Computed values

1. SiPF₇ (111̄) in P1: r²SCAN+rVV10 specific surface energy 0.11 J m⁻²
2. Nb₂AlGdO₆ (141) in Ima2: DFT-r2SCAN specific surface energy 1.49 J m⁻²
3. NF₃ (112̄1) in P6₃mc: r²SCAN+rVV10 specific surface energy 0.09 J m⁻²
4. Ta₄GeC₃ (0001) in P6₃/mmc: r²SCAN+rVV10 specific surface energy 2.13 J m⁻²